DFT results

HSE run on NaSrTaSiO6 (F-43m) finished: calculated minimum direct band gap = 4.88 eV
r²SCAN run on NaSr5GeSe5 (Cm) finished: formation enthalpy = -2.0 eV per atom
r²SCAN+rVV10 run on Bi8W7Se12S14 (P3) finished: magnetization M = 0.0 Bohr magnetons per atom
r²SCAN run on In2WO6(11-21) (P321) finished: surface energy = 1.0 J/m2
HSE run on Ta2Pt3Se4S4 (Pbam) finished: calculated minimum direct band gap = 1.20 eV
HSE06+D3 run on Hg3SiS2F6 (P-3m1) finished: formation enthalpy = -1.9 eV per atom
HSE run on BiTeOF7 (P-1) finished: calculated fundamental gap including spin–orbit effects = 5.39 eV, decomposition energy (negative if stable) = 19 meV atom⁻¹
r²SCAN+rVV10 run on Li16Zn8Al16Se37S2(100) (P1) finished: surface energy = 0.7 J/m2
HSE run on alpha-Ga4GeO8 finished: calculated minimum direct band gap = 4.27 eV
r²SCAN run on Rh2ZnGe (Fm-3m) finished: bulk modulus B = 208 GPa
r²SCAN+rVV10 run on Na2SrTh2N4 (R-3m) finished: cell volume per atom = 17 Å3/atom
r²SCAN run on BeZr2SiTe2 (P-4m2), (001) surface finished: surface energy = 0.1 J/m2
r²SCAN run on CuSc6Hf2N9(0001) (R-3m) (remark: may be polar) finished: surface energy = 2.4 J/m2
r²SCAN run on MoGaAl(001) (Amm2) (remark: on the Al side of (001), next to Mo) finished: r2SCAN H2* dissociation barrier = 0.10 eV, final-state energy for H2 dissociation onto adjacent sites (r2SCAN) = -0.73 eV, E_TS(H2 dissociation, r²SCAN) = -0.62 eV
HSE run on MgNiIr5CdB2 (Cmmm) (remark: the magnetic order is undecided) finished: largest site-resolved magnetic moment = 1.21 Bohr magnetons, spontaneous magnetization = 0.00 T, E(lowest non-FM order) − E(FM) = -73 meV per magnetic atom
r²SCAN run on Ni2P (Fm-3m) finished: magnetization M = 0.0 Bohr magnetons per atom